formula, symmetry, system, functional, result
PdHf10C8S4, "P2/m, #10", -, r2SCAN meta-GGA, bulk modulus B_0 161 GPa
Ta6BCN(2-1-11) slab, "P312, #149", -, r2SCAN meta-GGA, WF 4.5 eV
WMoSe2S2, Pmma, (100) surface, r2SCAN+rVV10, E_vac − E_VBM 5.4 eV
HfHg, P21/m, (001) surface, r2SCAN meta-GGA, WF 4.1 eV
Ru3Pb3O11(111) slab, "Pn-3, #201", -, r2SCAN meta-GGA, WF 5.9 eV
AuTmS2, "R-3m, #166", -, r2SCAN meta-GGA, shear modulus of elasticity 12 GPa; elastic modulus 35 GPa
Cu3SeI2, Imm2, -, r2SCAN meta-GGA, bulk modulus B_0 49 GPa
Ba2Ca(BO3)2, C2/m, -, r2SCAN meta-GGA, bulk modulus B_0 86 GPa
NbKTe2(110) slab, "P2_1/m, #11", -, r2SCAN+rVV10, surface energy 0.4 J m-2
B2SO6, "C2, #5", -, HSE06 hybrid DFT, calculated E_g^dir 8.71 eV
Rb3Ta3W13S32, P-6, -, DD-r2SCANH with spin-orbit coupling, calculated E_gap 2.1 eV
K2LaSb4O12Cl, R-3, -, r2SCAN+rVV10, calculated E_gap 2.8 eV